Formula  Symmetry  Theory  Result
VSeTe  R3m  PBE+D3(BJ)  magnetic moment 0.27 μ_B/atom
tetragonal HgInNaGd  P4/nmm, tetragonal  PET-OMat-S (machine-learned potential)  V/N 26.3 Å³ per atom